Calculated properties

Ni3P2 (space group P-4m2) was studied in DFT (r2SCAN), where its electronic DOS in a window of about ±0.2 eV centered on the Fermi energy equals 0.717 states/eV per atom.

Within DFT (r2SCAN), Zr3O (space group R-3c) (biaxially strained by +1% in the (11-20) plane) is found to have an electronic DOS in a window of about ±0.2 eV centered on the Fermi energy of 0.382 states/eV per atom, a strain energy of 2.355 meV/atom and a mean in-plane normal stress in the tension-positive convention of 2.068 GPa.